First-principles data

According to r²SCAN, MgPd2 [Fd-3m] has a ΔH_f of -0.40 eV atom⁻¹.
At the r2SCAN+D4 level, AgBiS2 [R-3m] shows a ΔH_f of -0.33 eV atom⁻¹. In experiments on AgBiS2 (phase not stated), the formation enthalpy is -118.6 kJ/mol, or -0.3073 eV/atom (298 K, EMF).
According to r²SCAN, In5Co2Zr2Sc2 [P2/m] has a ΔH_f of -0.43 eV atom⁻¹.
At the r2SCAN+rVV10 level, Ge4As2Te7 [R-3m] shows a ΔH_f of -0.01 eV atom⁻¹.
At the r2SCAN+rVV10 level, PbSe2 [I4/mcm] shows a ΔH_f of -0.42 eV atom⁻¹.
At the r²SCAN level, Co3W [P-6m2] shows a ΔH_f of 0.30 eV atom⁻¹.
According to r²SCAN, LiKS [P4/nmm] has a ΔH_f of -1.43 eV atom⁻¹.
According to r²SCAN, Ir5HfY4 [P4/mmm] has a ΔH_f of -0.90 eV atom⁻¹.
According to r2SCAN+rVV10, MgBi32Ca15O64 [C2/m] has a ΔH_f of -1.89 eV atom⁻¹.
At the r²SCAN level, GaCd2CuSe4 [Pmn21] shows a ΔH_f of -0.65 eV atom⁻¹.
According to r²SCAN, Pt2PdSc4 [R-3m] has a ΔH_f of -1.09 eV atom⁻¹.
According to r2SCANh, Sb3AsTe6 [R3m] has a ΔH_f of -0.07 eV atom⁻¹.